| Crystal | Symmetry | System | Functional | Remark | Cell volume per atom [Å^3/atom] |
|---|---|---|---|---|---|
| InLaCa2S4 | P2/m | (001) plane strained biaxially by +2.4% | DFT-PBEsol | - | 25.0 |
| La2SbTe | Cmme | - | DFT-HSE06 | - | 34.3 |
| Ag3ZnCd6Sr | Amm2 | under an applied pressure of 4 GPa | DFT-HSE06 | - | 21.3 |
| Co4V3NbSi4 | Pm | - | DFT-PBEsol | - | 12.0 |
| HgCu2Sc3 | P4/mmm | - | DFT-HSE06 | - | 18.7 |
| SrBa2I6 | P-62m | under uniaxial strain of +0.8% in the [11-20] direction | DFT-PBEsol | - | 38.6 |
| Ga2PdMn | P4/mmm | - | WC | not the ground state | 13.6 |
| Cs3FrH4O4 | P1 | P1-ordered, unlike-pair fraction 45% | PET-MAD-S 1.6 (machine-learned potential) | - | 18.8 |
| Ca2GeS4 | P2_1/m | - | PET-MAD-S 1.6 (machine-learned potential) | - | 23.1 |
| Pt5Al6 | Immm | - | PET-OMat-S (machine-learned potential) | - | 15.4 |
| NiMnFe2 | Fm-3m | - | DFT-PBEsol | - | 10.9 |
| ordered Cs0.5K0.5GeBi | P3m1 | - | DFT-PBEsol | - | 35.3 |
| SnVS3Se | Ima2 | (001) plane strained biaxially by +2% | DFT-PBEsol | - | 22.4 |
| Ir2CoPdSi2 | P3m1 | - | SOGGA | - | 12.8 |
| CuPt2Zr | I4/mmm | - | SevenNet-0 (machine-learned potential) | - | 16.1 |
| WTa7 | R-3m | - | SevenNet-l3i5 (machine-learned potential) | - | 18.1 |